When KPbVO₄ in P2₁ (no spin) is calculated with r²SCAN, the elastic shear modulus is 11 GPa and the elastic modulus (E) is 30 GPa.
When GdRh2S in Cmcm is calculated with r²SCAN, the elastic shear modulus is 39 GPa and the elastic modulus (E) is 103 GPa.
We ran r²SCAN on LiGaH₄ in Cc (no spin) and found that its elastic shear modulus is 3 GPa and its elastic modulus (E) is 7 GPa.
We ran r²SCAN on LiCd₄Bi₃ in R-3m and found that its elastic shear modulus is 9 GPa and its elastic modulus (E) is 25 GPa.
We ran r²SCAN on V₂BeB₂ in Immm and found that its elastic shear modulus is 229 GPa and its elastic modulus (E) is 528 GPa.
When CaCO₃ in P-1 is calculated with r²SCAN, the elastic shear modulus is 29 GPa and the elastic modulus (E) is 77 GPa. When CaCO3 (calcite, R-3c) is measured, the shear modulus is 32 GPa and the Young's modulus is 85 GPa.
When Li₂Ge₂O₅ in Ccc2 is calculated with r²SCAN+rVV10, the elastic shear modulus is 38 GPa and the elastic modulus (E) is 96 GPa.
When Rb₂NaVF₆ in Fm-3m is calculated with r²SCAN+U, the elastic shear modulus is 27 GPa and the elastic modulus (E) is 68 GPa.
We ran r²SCAN on CeNiC2 in Cc (no spin) and found that its elastic shear modulus is 72.2 GPa and its elastic modulus (E) is 189 GPa.
We ran GGA-PBE on Cu₃O₄ in Fd-3m and found that its elastic shear modulus is 44 GPa and its elastic modulus (E) is 121 GPa.
When ScRhAs in Pnma is calculated with r²SCAN, the elastic shear modulus is 70 GPa and the elastic modulus (E) is 183 GPa.
We ran r²SCAN on Gd₂Ir₇ in R-3m and found that its elastic shear modulus is 85 GPa and its elastic modulus (E) is 227 GPa.
When SrRh2As2 in I4/mmm is calculated with r²SCAN+rVV10, the elastic shear modulus is 35 GPa and the elastic modulus (E) is 92 GPa.
We ran GGA-PBE on W3Cr in Pm-3n and found that its elastic shear modulus is 138 GPa and its elastic modulus (E) is 357 GPa.
We ran GGA-PBE on Zn2AlSi2N5 in C2221 and found that its elastic shear modulus is 118 GPa and its elastic modulus (E) is 295 GPa.
We ran r²SCAN on CuGaI4 in I-4 and found that its elastic shear modulus is 7 GPa and its elastic modulus (E) is 17 GPa.